crystal	case	functional	remark	Fermi level, counted upwards from the conduction band minimum, at which the ion takes two electrons and parts into a neutral O vacancy and a distant ion (charge +1) [eV]
F on O's site in amorphous Ga-Zn oxide (Ga:Zn = 2:1)	at an O site originally bonded to Ga at 1.81 Å, Ga at 1.88 Å, Zn at 1.99 Å	HSE06 (relaxed in HSE06)	a learned potential made the glass; not checked against measurements; one site in one model; includes a lasting rearrangement of the glass	-0.07
Cl on O's site in amorphous InGaZnO4	at an O site originally bonded to Ga at 1.82 Å, In at 2.10 Å, In at 2.11 Å	HISS	a learned potential made the glass; not checked against measurements; one site in one model	0.49
single F-for-O substitution in an amorphous oxide with cation composition In:Ga:Zn = 3:2:1	O site, original bond lengths 2.00 Å (Ga) and 2.15, 2.17, 2.23 Å (In)	HSE06	a learned potential made the glass; not checked against measurements; one site in one model	0.91
single Cl-for-O substitution in an amorphous oxide with cation composition In:Ga:Zn = 2:1:2	O site, original bond lengths 2.01 Å (Zn) and 2.08, 2.19, 2.24 Å (In)	HSE06	a learned potential made the glass; not checked against measurements; one site in one model	0.13